r2SCAN run on MgAu4Al3 [I4/mmm] finished: width of hyperbolic range = 0.00 eV, mean interband ε2 from 800 to 2500 nm = 48
r2SCAN run on Y2RuGe [P21/m] finished: width of hyperbolic range = 0.00 eV, mean interband ε2 from 800 to 2500 nm = 39
r2SCAN run on Fe3Co4 [R-3m] finished: width of hyperbolic range = 0.00 eV, mean interband ε2 from 800 to 2500 nm = 26
r2SCAN run on Mg3ZnGa3Ge2 [P-62m] finished: width of hyperbolic range = 0.00 eV, mean interband ε2 from 800 to 2500 nm = 31